| Crystal | Space group | System | Method | Remark | Result |
|---|---|---|---|---|---|
| Zr$_4$AlC$_2$ (zirconium aluminum carbide) | #63 | (001) slab, terminated by half a plane of ZrAl, with Zr beneath | DFT-r2SCAN | - | shift of the outer Al atoms toward the vacuum, relative to the slab midplane -0.63 angstrom; shift of the outer Zr atoms toward the vacuum, relative to the slab midplane -0.44 angstrom |
| Sr$_6$Ni$_5$O$_{15}$ (strontium nickel oxide) | #155 | (11$\bar{2}$0) slab, terminated by 3 Sr, with 3 O beneath, from the bulk band edges | DFT-HSE06 | - | E$_{vac}$ − E$_{VBM}$ 4.63 eV |
| CdSn$_2$As$_2$ (cadmium tin arsenide) | #166 | - | r2SCAN+rVV10 | - | volume per atom 24.2 Å³/atom |
| La5Zn2Sn | I4/mcm | (100) surface, ending in 2 La over Zn | DFT-r2SCAN | - | work function φ 2.79 eV |
| Mg2GeO4 | Fd-3m | Mg migration by the vacancy mechanism, charge: 2, path: the easiest | r2SCAN on a learned potential's paths | - | migration energy barrier 0.79 eV |
| C$_{16}$H$_{12}$CoN$_6$S$_2$ | #15 | (100) slab, terminated by half a plane of H, with H, C, C, H, C, C, half a plane of H and C beneath, from the bulk band edges | r2SCAN+rVV10 | - | E$_{vac}$ − E$_{CBM}$ 3.06 eV |
| zinc-blende SiC | - | manganese interstitial defect (Mn$_{\mathrm{i}}$), in the growth that favours it most | r2SCAN with HSE06 band edges | further charges may be stable | energy of formation for net charge +3 with the electron chemical potential at the VBM 2.63 eV; energy of formation for net charge +2 with the electron chemical potential at the VBM 2.42 eV; energy of formation for net charge +1 with the electron chemical potential at the VBM 3.77 eV; energy of formation for net charge 0 with the electron chemical potential at the VBM 5.96 eV |
| Dion–Jacobson layered perovskite CsBa$_2$Ta$_3$O$_{10}$ | - | substitutional fluorine impurity at the oxygen site (FO), site 2h at 0.5 0.5 0.1 | r2SCAN with HSE06 band edges | Its formation energy is below zero at every Fermi level, so either the crystal takes up this defect in bulk, or a competing phase that would limit it isn't listed | transition level ε(+1/0) measured from the VBM 3.37 eV; transition level ε(+1/0) measured down from the CBM 0.01 eV |